Simulation summary

We ran PET-OMAD-S+D3(BJ) (machine-learned potential) on Al2InBN4 in #111 (at 2.5 GPa) and found that its average volume per atom is 10.0 Å3/atom. We ran optPBE-vdW on BaPt2Cu2 in I4/mmm and found that its average volume per atom is 20.6 Å3/atom. When ordered CsCuTe0.25Se0.75 in #8 is calculated with r2SCAN meta-GGA, the average volume per atom is 38.2 Å3/atom. When Fe4TiMg in #216 is calculated with DFT (PBEsol) (remark: doubtful), the average volume per atom is 12.4 Å3/atom. When Ga3Sr in #166 is calculated with PET-OMat-S (machine-learned potential), the average volume per atom is 24.6 Å3/atom. We ran r2SCAN meta-GGA on Al3NiRu2 in #123 and found that its average volume per atom is 12.8 Å3/atom. We ran PET-OMat-S (machine-learned potential) on RuFe2V5 in #65 and found that its average volume per atom is 12.6 Å3/atom. When ordered Cs0.5Rb0.5GaO2 in #82 is calculated with r2SCAN meta-GGA, the average volume per atom is 17.1 Å3/atom. We ran SevenNet-0 (machine-learned potential) on Al2Ga2P3N in #156 and found that its average volume per atom is 18.5 Å3/atom. We ran r2SCAN meta-GGA on In2ScY2 in #71 and found that its average volume per atom is 27.6 Å3/atom. When GaAl4N5 in I4/m is calculated with SevenNet-l3i5 (machine-learned potential), the average volume per atom is 8.7 Å3/atom. When MnPd2Cu in Fm-3m is calculated with HSE06 hybrid DFT, the average volume per atom is 14.5 Å3/atom. We ran HSE06 hybrid DFT on Ga3Ba2Si in #191 and found that its average volume per atom is 28.0 Å3/atom. When Ni3Co3Nb2 in #21 is calculated with DFT-LDA, the average volume per atom is 11.6 Å3/atom. When ordered In0.25Ga0.5Al0.25Sb in #8 is calculated with DFT-LDA, the average volume per atom is 29.3 Å3/atom. We ran DFT (PBEsol) on SrCaCuAl in Cm and found that its average volume per atom is 30.3 Å3/atom. When Ga2InGe in #47 is calculated with SevenNet-l3i5 (machine-learned potential), the average volume per atom is 21.9 Å3/atom. When MgHgO2 in R-3m (at 12 GPa) is calculated with MACE-MPA-0 (machine-learned potential), the average volume per atom is 12.5 Å3/atom. We ran PET-MAD-S 1.6 (machine-learned potential) on GaIn2NAs2 in #119 and found that its average volume per atom is 21.8 Å3/atom. We ran DFT (PBEsol) on Cs3SO4F in #215 and found that its average volume per atom is 22.7 Å3/atom. We ran r2SCAN meta-GGA on InCuSiGeO6 in #146 and found that its average volume per atom is 9.4 Å3/atom. We ran HSE06 hybrid DFT on Li3PS4 in #121 and found that its average volume per atom is 19.5 Å3/atom. We ran r2SCAN meta-GGA on LiLuNiSn in F-43m and found that its average volume per atom is 16.5 Å3/atom. When Zr5W in C2/m is calculated with r2SCAN+SOC, the average volume per atom is 21.9 Å3/atom. We ran r2SCAN meta-GGA on InGa3P3As in R3m (-0.5% biaxial strain in the (0001) plane) and found that its average volume per atom is 22.0 Å3/atom. We ran PET-MAD-S 1.6+D3(BJ) (machine-learned potential) on ZnCuCl3 in #36 and found that its average volume per atom is 21.4 Å3/atom. We ran PET-OMat-S (machine-learned potential) on PbSn2Se3 in Immm and found that its average volume per atom is 28.5 Å3/atom. We ran MACE-MPA-0 (machine-learned potential) on Ga3AlAsN3 in Pm and found that its average volume per atom is 14.1 Å3/atom. When RaLi2GeSe4 in #121 is calculated with r2SCAN+SOC, the average volume per atom is 26.9 Å3/atom. We ran r2SCAN+D3(BJ) on ordered SnS0.5Te0.5Se in #8 and found that its average volume per atom is 34.4 Å3/atom. When Al3GaN3As in #156 (-2.4% biaxial strain in the (0001) plane) is calculated with HSE12s, the average volume per atom is 12.5 Å3/atom. We ran r2SCAN meta-GGA on Ge3Si7 in I-4m2 and found that its average volume per atom is 20.9 Å3/atom.